Calculated properties

Cu2HgSiTe3S (Cm), at 300 K; r²SCAN+rVV10; lattice thermal conductivity along the a axis within a single 100 nm grain: 0.98 W m⁻¹ K⁻¹; lattice contribution to the thermal conductivity along b within one grain of size 100 nm: 0.91 W m⁻¹ K⁻¹; κ_L ∥ c (within one 100 nm grain): 0.83 W m⁻¹ K⁻¹
PdCrSbO6 (P42nm), at 300 K; r²SCAN+U; lattice thermal conductivity along the a axis within a single 100 nm grain: 14 W m⁻¹ K⁻¹; lattice contribution to the thermal conductivity along b within one grain of size 100 nm: 14 W m⁻¹ K⁻¹; κ_L ∥ c (within one 100 nm grain): 18 W m⁻¹ K⁻¹
Li4Sr3Si2N6 (C2/m), at 300 K; DFT-r2SCAN; lattice thermal conductivity along the a axis within a single 100 nm grain: 2.5 W m⁻¹ K⁻¹; lattice contribution to the thermal conductivity along b within one grain of size 100 nm: 2.3 W m⁻¹ K⁻¹; κ_L ∥ c (within one 100 nm grain): 2.7 W m⁻¹ K⁻¹
Gd2OSeF2 (P63/m), at 600 K; DFT-r2SCAN; lattice thermal conductivity along the a axis within a single 100 nm grain: 0.97 W m⁻¹ K⁻¹; lattice contribution to the thermal conductivity along b within one grain of size 100 nm: 0.97 W m⁻¹ K⁻¹; κ_L ∥ c (within one 100 nm grain): 2.6 W m⁻¹ K⁻¹
CsErS2 (R-3m), at 300 K; r²SCAN+rVV10; lattice thermal conductivity along the a axis within a single 100 nm grain: 3.5 W m⁻¹ K⁻¹; lattice contribution to the thermal conductivity along b within one grain of size 100 nm: 3.5 W m⁻¹ K⁻¹; κ_L ∥ c (within one 100 nm grain): 1.9 W m⁻¹ K⁻¹
BTe (R-3m), at 600 K; r²SCAN+rVV10; lattice thermal conductivity along the a axis within a single 100 nm grain: 21 W m⁻¹ K⁻¹; lattice contribution to the thermal conductivity along b within one grain of size 100 nm: 21 W m⁻¹ K⁻¹; κ_L ∥ c (within one 100 nm grain): 0.62 W m⁻¹ K⁻¹
BaY2Ge3O10 (P21/m), at 300 K; DFT-r2SCAN; lattice thermal conductivity along the a axis within a single 100 nm grain: 2.5 W m⁻¹ K⁻¹; lattice contribution to the thermal conductivity along b within one grain of size 100 nm: 2.0 W m⁻¹ K⁻¹; κ_L ∥ c (within one 100 nm grain): 2.4 W m⁻¹ K⁻¹
CoTi4(PO4)6 (R-3), at 300 K; r²SCAN+U; lattice thermal conductivity along the a axis within a single 100 nm grain: 2.2 W m⁻¹ K⁻¹; lattice contribution to the thermal conductivity along b within one grain of size 100 nm: 2.2 W m⁻¹ K⁻¹; κ_L ∥ c (within one 100 nm grain): 1.9 W m⁻¹ K⁻¹
Hf2ZrS6 (C2/m), at 300 K; r²SCAN+rVV10; lattice thermal conductivity along the a axis within a single 100 nm grain: 2.7 W m⁻¹ K⁻¹; lattice contribution to the thermal conductivity along b within one grain of size 100 nm: 6.7 W m⁻¹ K⁻¹; κ_L ∥ c (within one 100 nm grain): 2.3 W m⁻¹ K⁻¹
LaAgO3 (Pbcm), at 300 K; DFT-r2SCAN; lattice thermal conductivity along the a axis within a single 100 nm grain: 3.2 W m⁻¹ K⁻¹; lattice contribution to the thermal conductivity along b within one grain of size 100 nm: 3.3 W m⁻¹ K⁻¹; κ_L ∥ c (within one 100 nm grain): 5.9 W m⁻¹ K⁻¹
Zn2InTaN4 (Pmn21), at 600 K; DFT-r2SCAN; lattice thermal conductivity along the a axis within a single 100 nm grain: 8.8 W m⁻¹ K⁻¹; lattice contribution to the thermal conductivity along b within one grain of size 100 nm: 6.5 W m⁻¹ K⁻¹; κ_L ∥ c (within one 100 nm grain): 8.6 W m⁻¹ K⁻¹
BaNi2Sn2O7 (I4/mmm), at 600 K; r²SCAN+U; lattice thermal conductivity along the a axis within a single 100 nm grain: 3.1 W m⁻¹ K⁻¹; lattice contribution to the thermal conductivity along b within one grain of size 100 nm: 3.1 W m⁻¹ K⁻¹; κ_L ∥ c (within one 100 nm grain): 1.9 W m⁻¹ K⁻¹
BaSrAs2 (P-62m), at 300 K; r²SCAN+rVV10; lattice thermal conductivity along the a axis within a single 100 nm grain: 1.4 W m⁻¹ K⁻¹; lattice contribution to the thermal conductivity along b within one grain of size 100 nm: 1.4 W m⁻¹ K⁻¹; κ_L ∥ c (within one 100 nm grain): 1.2 W m⁻¹ K⁻¹
Ba3Hf2O5S2 (I4/mmm), at 300 K; DFT-r2SCAN; lattice thermal conductivity along the a axis within a single 100 nm grain: 4.5 W m⁻¹ K⁻¹; lattice contribution to the thermal conductivity along b within one grain of size 100 nm: 4.5 W m⁻¹ K⁻¹; κ_L ∥ c (within one 100 nm grain): 1.2 W m⁻¹ K⁻¹
palladous sulfate (C2/c), at 600 K; DFT-r2SCAN; lattice thermal conductivity along the a axis within a single 100 nm grain: 3.3 W m⁻¹ K⁻¹; lattice contribution to the thermal conductivity along b within one grain of size 100 nm: 1.4 W m⁻¹ K⁻¹; κ_L ∥ c (within one 100 nm grain): 3.1 W m⁻¹ K⁻¹
Ca4RhO6 (R-3c), at 600 K; DFT-r2SCAN; lattice thermal conductivity along the a axis within a single 100 nm grain: 1.9 W m⁻¹ K⁻¹; lattice contribution to the thermal conductivity along b within one grain of size 100 nm: 1.9 W m⁻¹ K⁻¹; κ_L ∥ c (within one 100 nm grain): 2.9 W m⁻¹ K⁻¹
monoclinic germanium monophosphide, at 300 K; r²SCAN+rVV10; lattice thermal conductivity along the a axis within a single 100 nm grain: 3.2 W m⁻¹ K⁻¹; lattice contribution to the thermal conductivity along b within one grain of size 100 nm: 22 W m⁻¹ K⁻¹; κ_L ∥ c (within one 100 nm grain): 4.6 W m⁻¹ K⁻¹
MgGaAlTe3Se (P1), at 300 K; r²SCAN+rVV10; lattice thermal conductivity along the a axis within a single 100 nm grain: 2.6 W m⁻¹ K⁻¹; lattice contribution to the thermal conductivity along b within one grain of size 100 nm: 2.6 W m⁻¹ K⁻¹; κ_L ∥ c (within one 100 nm grain): 3.2 W m⁻¹ K⁻¹
Ca2MnN3 (C2/c), at 300 K; DFT-r2SCAN; lattice thermal conductivity along the a axis within a single 100 nm grain: 1.9 W m⁻¹ K⁻¹; lattice contribution to the thermal conductivity along b within one grain of size 100 nm: 2.0 W m⁻¹ K⁻¹; κ_L ∥ c (within one 100 nm grain): 2.1 W m⁻¹ K⁻¹
Cd3Te2S (P3m1), at 300 K; r²SCAN+rVV10; lattice thermal conductivity along the a axis within a single 100 nm grain: 1.9 W m⁻¹ K⁻¹; lattice contribution to the thermal conductivity along b within one grain of size 100 nm: 1.9 W m⁻¹ K⁻¹; κ_L ∥ c (within one 100 nm grain): 1.4 W m⁻¹ K⁻¹
beta-Y2NCl3 (C2/m), at 300 K; DFT-r2SCAN; lattice thermal conductivity along the a axis within a single 100 nm grain: 0.88 W m⁻¹ K⁻¹; lattice contribution to the thermal conductivity along b within one grain of size 100 nm: 5.6 W m⁻¹ K⁻¹; κ_L ∥ c (within one 100 nm grain): 1.5 W m⁻¹ K⁻¹
orthorhombic europous iodide (Pbca), at 300 K; r²SCAN+rVV10; lattice thermal conductivity along the a axis within a single 100 nm grain: 0.59 W m⁻¹ K⁻¹; lattice contribution to the thermal conductivity along b within one grain of size 100 nm: 0.40 W m⁻¹ K⁻¹; κ_L ∥ c (within one 100 nm grain): 0.69 W m⁻¹ K⁻¹
Y6SeO12 (R-3), at 300 K; DFT-r2SCAN; lattice thermal conductivity along the a axis within a single 100 nm grain: 3.6 W m⁻¹ K⁻¹; lattice contribution to the thermal conductivity along b within one grain of size 100 nm: 3.6 W m⁻¹ K⁻¹; κ_L ∥ c (within one 100 nm grain): 4.3 W m⁻¹ K⁻¹
27R-carborundum, at 600 K; DFT-r2SCAN; lattice thermal conductivity along the a axis within a single 100 nm grain: 68 W m⁻¹ K⁻¹; lattice contribution to the thermal conductivity along b within one grain of size 100 nm: 68 W m⁻¹ K⁻¹; κ_L ∥ c (within one 100 nm grain): 45 W m⁻¹ K⁻¹